AgAl6 (No. 166) by r2SCAN => colour CIELAB (L*) 95, colour CIELAB (a*) -1, colour CIELAB (b*) 0.00, colour CIELAB (C*) 1
Ti2Mo (No. 139) by r2SCAN => colour CIELAB (L*) 80, colour CIELAB (a*) 1, colour CIELAB (b*) 2, colour CIELAB (C*) 2
BaYZn4 (P6/mmm) by r2SCAN => colour CIELAB (L*) 74, colour CIELAB (a*) -1, colour CIELAB (b*) 7, colour CIELAB (C*) 7
Sc6RuSn2 (No. 189) by r2SCAN => colour CIELAB (L*) 73, colour CIELAB (a*) -2, colour CIELAB (b*) 0.00, colour CIELAB (C*) 2
La8SiAs3Te4 (No. 166) by r²SCAN+rVV10 => colour CIELAB (L*) 60, colour CIELAB (a*) -6, colour CIELAB (b*) -5, colour CIELAB (C*) 8
Sm2RuGe2 (No. 12) by r2SCAN => colour CIELAB (L*) 72, colour CIELAB (a*) 1, colour CIELAB (b*) 0.00, colour CIELAB (C*) 1
AgAu4ZnAl2 (No. 166) by r2SCAN => colour CIELAB (L*) 87, colour CIELAB (a*) 1, colour CIELAB (b*) -2, colour CIELAB (C*) 2
Pd2CuAg6 (C2/m) by r2SCAN => colour CIELAB (L*) 83, colour CIELAB (a*) 1, colour CIELAB (b*) 6, colour CIELAB (C*) 6
HfNb15 (No. 221) by r2SCAN => colour CIELAB (L*) 77, colour CIELAB (a*) 3, colour CIELAB (b*) -4, colour CIELAB (C*) 5
Ca4Te3 (R-3m) by r²SCAN+rVV10 => colour CIELAB (L*) 55, colour CIELAB (a*) -7, colour CIELAB (b*) 8, colour CIELAB (C*) 11
SrRu2P2 (No. 139) by r2SCAN => colour CIELAB (L*) 69, colour CIELAB (a*) 7, colour CIELAB (b*) -4, colour CIELAB (C*) 8
AgIn7 (Fm-3m) by r2SCAN => colour CIELAB (L*) 96, colour CIELAB (a*) 0.00, colour CIELAB (b*) 1, colour CIELAB (C*) 1
La2CuZn16 (No. 160) by r2SCAN => colour CIELAB (L*) 85, colour CIELAB (a*) -2, colour CIELAB (b*) -2, colour CIELAB (C*) 2
LaYIn6 (No. 123) by r2SCAN => colour CIELAB (L*) 88, colour CIELAB (a*) -2, colour CIELAB (b*) 3, colour CIELAB (C*) 4
V6Mo5Pd (No. 71) by r2SCAN => colour CIELAB (L*) 83, colour CIELAB (a*) 2, colour CIELAB (b*) 3, colour CIELAB (C*) 4
CoRuZnGe (No. 216) by r2SCAN => colour CIELAB (L*) 78, colour CIELAB (a*) 2, colour CIELAB (b*) 7, colour CIELAB (C*) 7
BaLa2Ni (No. 160) by r2SCAN => colour CIELAB (L*) 78, colour CIELAB (a*) 2, colour CIELAB (b*) 6, colour CIELAB (C*) 6
HfZrTa2Si2 (No. 107) by r2SCAN => colour CIELAB (L*) 78, colour CIELAB (a*) -2, colour CIELAB (b*) 3, colour CIELAB (C*) 4
Y2RhIr3Si4 (No. 115) by r2SCAN => colour CIELAB (L*) 77, colour CIELAB (a*) -2, colour CIELAB (b*) 8, colour CIELAB (C*) 8
Mg5Rh (C2/m) by r2SCAN => colour CIELAB (L*) 85, colour CIELAB (a*) -1, colour CIELAB (b*) -3, colour CIELAB (C*) 3
BaIr2BP (No. 107) by r2SCAN => colour CIELAB (L*) 67, colour CIELAB (a*) 4, colour CIELAB (b*) 3, colour CIELAB (C*) 5
PdPtSb4 (No. 14) by r2SCAN => colour CIELAB (L*) 82, colour CIELAB (a*) 0.00, colour CIELAB (b*) 0.00, colour CIELAB (C*) 0.00
Mg2Cu5Zn (No. 123) by r2SCAN => colour CIELAB (L*) 89, colour CIELAB (a*) 9, colour CIELAB (b*) 31, colour CIELAB (C*) 33
CaRhAs (No. 109) by r2SCAN => colour CIELAB (L*) 77, colour CIELAB (a*) 0.00, colour CIELAB (b*) 3, colour CIELAB (C*) 3
Ca2AgGa5 (No. 63) by r2SCAN => colour CIELAB (L*) 82, colour CIELAB (a*) 2, colour CIELAB (b*) -1, colour CIELAB (C*) 2
Sc7Ir2S2 (Imm2) by r2SCAN => colour CIELAB (L*) 70, colour CIELAB (a*) 4, colour CIELAB (b*) 8, colour CIELAB (C*) 9
B2 FeCo (Pm-3m) by r2SCAN => colour CIELAB (L*) 76, colour CIELAB (a*) 2, colour CIELAB (b*) 1, colour CIELAB (C*) 2
Nb3Mo2Pd (No. 123) by r2SCAN => colour CIELAB (L*) 85, colour CIELAB (a*) -1, colour CIELAB (b*) 6, colour CIELAB (C*) 6
L12 Pt3Ag by r2SCAN => colour CIELAB (L*) 87, colour CIELAB (a*) 2, colour CIELAB (b*) 2, colour CIELAB (C*) 2
HfMoAg (No. 129) by r2SCAN => colour CIELAB (L*) 80, colour CIELAB (a*) -2, colour CIELAB (b*) -1, colour CIELAB (C*) 2
MoRh5Zn4 (No. 123) by r2SCAN => colour CIELAB (L*) 80, colour CIELAB (a*) 0.00, colour CIELAB (b*) 2, colour CIELAB (C*) 2
HfNi4Zn (No. 216) by r2SCAN => colour CIELAB (L*) 78, colour CIELAB (a*) 6, colour CIELAB (b*) 4, colour CIELAB (C*) 7